Simulation summary

ZrTiCoNiGe2 in Pm / r2SCAN-L (remark: doubtful: it includes the strain energy of another functional's geometry) / formation energy referenced to the Pmc21 phases of Zr2CoNiGe2 and Ti2CoNiGe2 14.85 meV atom⁻¹